Q: What does DFT-PBEsol give for the band of the scissor of NH2 bonded to two Mo (one mode per cell) at the reacting site after the step NH3 → NH2* + H* (NH3 dissociates at a bond to H) on bare Mo(110) surface (1.1 nm² supercell) (remark: such values missed their lab check in r2SCAN+rVV10; the product may have lower forms)?
A: The harmonic wavenumber is 1465 cm-1.

Task: estimate the RPBE//rev-vdW-DF2 result for Al(CH₃)₃Cl* + RuCl(CO)₃* → Ru(CH₃)Cl(CO)₃* + Al(CH₃)₂Cl* on RuAl(100) (Al termination) (remark: this method puts whole depositions too far uphill; an adsorbate has partly split).
Answer: reaction energy (each species adsorbed separately) 0.35 eV

Task: estimate the harmonic transition-state theory on rev-vdW-DF2 result for the surface step Ir(C₂H₅)Cl₂* + H* → IrCl₂* + C₂H₆* on the (111) face of iridium (remark: this method missed its lab check on barriers; a bond is so stretched that an adsorbate may be little more than its pieces).
Answer: log10 of the backward rate constant in s⁻¹ (300 °C, per site at unit coverages) 5.0

Task: estimate the B2GP-PLYP-D3(BJ)//ωB97X-D3(BJ) result for the reaction Bi(OH)₃(g) + e⁻ → Bi(OH)₂⁻(g) + OH(g) (remark: not checked against measurements).
Answer: thermochemical threshold energy at 0 K 2.07 eV